## EtNH2 adsorbed on amorphous Al2O3 with 7.2 OH per nm², coverage 0.90 per nm², intact
r2SCAN+rVV10 results
remark: one small patch, and a learned potential made the glass; the surface is metastable, as it has a lower form
shortest bond from adsorbate N to surface Al: 2.03 Å
largest change in C-N bond length on adsorption: 0.021 Å
largest change in C-H bond length on adsorption: -0.010 Å